First-principles data

r2SCAN gives Ga$_3$MgSc$_4$ [R$\bar{3}$m] a nearest neighbours (Sc–Ga) of 2.78 Å and a nearest neighbours (Sc–Mg) of 2.99 Å.